Simulation summary

1. tetragonal MgCo4In3 intermetallic in P4/mmm, no. 123: HSE heat of formation 0.3 eV atom⁻¹
2. monoclinic PbHf2ZrO7 (lead hafnium zirconium oxide) in P2_1/m, no. 11: HSE heat of formation -3.2 eV atom⁻¹
3. Ca5MgTe5S in Cm: PET-OMat-S+D3(BJ) (machine-learned potential) heat of formation -1.6 eV atom⁻¹
4. tetragonal Pd5TlSb (palladium thallium antimonide) in P4/mmm, no. 123: revTPSS (remark: doubtful: it includes the strain energy of another functional's geometry) heat of formation -0.3 eV atom⁻¹
5. tetragonal ZnPdLa2P2O2 in P-4m2, no. 115: LAK (remark: doubtful: it includes the strain energy of another functional's geometry) heat of formation -2.0 eV atom⁻¹
6. Hf3Pd in Pm-3n: SOGGA heat of formation -0.3 eV atom⁻¹
7. orthorhombic ZnGaSnAs3 (zinc gallium tin arsenide) in Imm2, no. 44: r²SCAN heat of formation -0.3 eV atom⁻¹
8. Zr4Pd5In in P4/mmm: BLYP (remark: doubtful: it includes the strain energy of another functional's geometry) heat of formation -0.6 eV atom⁻¹
9. tetragonal Pd5CuP (palladium copper phosphide) in P4/mmm, no. 123: RPA@PBEsol (remark: doubtful: it includes the strain energy of another functional's geometry) heat of formation -0.3 eV atom⁻¹
10. monoclinic TiTaO4 (titanium tantalum oxide) in C2/m, no. 12: GGA-PBEsol (remark: doubtful) heat of formation -2.9 eV atom⁻¹
11. cubic BiBa2AsO6 in Fm-3m, no. 225: HSE heat of formation -2.0 eV atom⁻¹
12. LiAgIn2Se4 in Ama2: SevenNet-0 (machine-learned potential) heat of formation -0.6 eV atom⁻¹
13. tetragonal Cr2PdCu intermetallic in P4/mmm, no. 123: PET-OMat-S (machine-learned potential) heat of formation 0.2 eV atom⁻¹
14. Pt2NiCu3 in C2/m: r²SCAN heat of formation -0.1 eV atom⁻¹
15. tetragonal Al2MgSe2S2 in P-4, no. 81: HSE heat of formation -1.2 eV atom⁻¹
16. monoclinic SnHfS2Se2 in P2/m, no. 10: HSE06+D3(BJ) (remark: doubtful: it includes the strain energy of another functional's geometry) heat of formation -1.1 eV atom⁻¹
17. Cd2Mg8Se3STe6 in Pm: r²SCAN heat of formation -1.1 eV atom⁻¹
18. Al5N2PAs2 in R3m, R3m order with 10% unlike pairs: SCAN+rVV10 (remark: doubtful: it includes the strain energy of another functional's geometry) heat of formation -0.7 eV atom⁻¹
19. CrFe2Co in I-4m2: optB86b-vdW (remark: doubtful: it includes the strain energy of another functional's geometry) heat of formation 0.0 eV atom⁻¹
20. Co3Cu3C2 in R32: r²SCAN (remark: doubtful: it includes the strain energy of another functional's geometry) heat of formation 0.3 eV atom⁻¹
21. monoclinic MnCo4Ni intermetallic in P2/m, no. 10: GGA-PBEsol heat of formation 0.1 eV atom⁻¹
22. orthorhombic Fe5PtNi6 intermetallic in Cmmm, no. 65: N12 (remark: doubtful: it includes the strain energy of another functional's geometry) heat of formation 0.0 eV atom⁻¹
23. rhombohedral TiRuO3 (titanium ruthenium oxide) in R3c, no. 161: LAK (remark: doubtful: it includes the strain energy of another functional's geometry) heat of formation -2.4 eV atom⁻¹
24. rhombohedral NbSb6O12 in R-3, no. 148: HSE (remark: doubtful: it includes the strain energy of another functional's geometry) heat of formation -1.5 eV atom⁻¹
25. monoclinic Nb5Ag3 intermetallic in C2/m, no. 12: PET-OMat-S (machine-learned potential) heat of formation 0.3 eV atom⁻¹
26. HgMoIr2 in P4/mmm: PET-MAD-S 1.6 (machine-learned potential) heat of formation 0.0 eV atom⁻¹
27. orthorhombic MnPd6In intermetallic in Cmcm, no. 63: GGA-PBEsol heat of formation -0.3 eV atom⁻¹
28. PtNiCu2Al6 in P3m1: rSCAN (remark: doubtful: it includes the strain energy of another functional's geometry) heat of formation -0.5 eV atom⁻¹
29. rhombohedral AlHgSbSe in R3m, no. 160: vdW-DF-cx heat of formation -0.3 eV atom⁻¹
30. orthorhombic SrYMg4Pt2 intermetallic in Amm2, no. 38: MACE-MPA-0 (machine-learned potential) heat of formation -0.6 eV atom⁻¹
31. hexagonal SrPd2In intermetallic in P6_3/mmc, no. 194: SevenNet-l3i5 (machine-learned potential) heat of formation -0.6 eV atom⁻¹
32. TaRuNiPt in Pmmm: BEEF-vdW heat of formation -0.5 eV atom⁻¹